formula; space group; case; theory; result
ferroelectric perovskite cadmium titanate; Pna2_1; -; r2SCAN meta-GGA; "lattice thermal conductivity along the most conductive direction at 300 K (BTE, r2SCAN) 3.67 W/m·K; κ-weighted median phonon MFP (r2SCAN, BTE, 300 K) 10.2 nm; isotope-pure κph at T = 300 K, averaged over directions (BTE, r2SCAN) 3.35 W/m·K; four-phonon contribution to the total scattering rate of heat-carrying phonons at 300 K (BTE, r2SCAN) 11 %"
O6SSm2; C2/c; temperature: 300; r2SCAN meta-GGA; "lattice thermal conductivity along the most conductive direction at 300 K (BTE, r2SCAN) 5.45 W/m·K; isotope-pure κph at T = 300 K, averaged over directions (BTE, r2SCAN) 4.34 W/m·K; four-phonon contribution to the total scattering rate of heat-carrying phonons at 300 K (BTE, r2SCAN) 9 %; κ-weighted median phonon MFP (r2SCAN, BTE, 300 K) 12.1 nm"
P2Si3; C2/m; temperature: 300; r2SCAN meta-GGA; "lattice thermal conductivity along the most conductive direction at 300 K (BTE, r2SCAN) 75.29 W/m·K; smallest principal value of the lattice thermal conductivity tensor at 300 K calculated with the r²SCAN functional 8.29 W/m·K; κL,max/κL,min (r2SCAN, 300 K) 9.1; isotope-pure κph at T = 300 K, averaged over directions (BTE, r2SCAN) 41.41 W/m·K; mean fractional phonon linewidth ⟨Γ/ω⟩ at T = 300 K from r²SCAN 0.4 %; ratio of coherence conductivity κc to total lattice thermal conductivity κL at 300 K (BTE with the r2SCAN functional) 0.0 %"
As3Ge2Li; Cc; temperature: 300, grain: 50; r2SCAN meta-GGA; "lattice thermal conductivity along the most conductive direction at 300 K (BTE, r2SCAN) 9.96 W/m·K; isotope-pure κph at T = 300 K, averaged over directions (BTE, r2SCAN) 8.95 W/m·K; four-phonon contribution to the total scattering rate of heat-carrying phonons at 300 K (BTE, r2SCAN) 10 %; κ-weighted median phonon MFP (r2SCAN, BTE, 300 K) 137.7 nm; κ_lat along the a axis at 300 K from the phonon Boltzmann equation in r2SCAN 9.53 W/m·K; κph(300 K) parallel to b from the Peierls–Boltzmann equation at the r²SCAN level 7.84 W/m·K"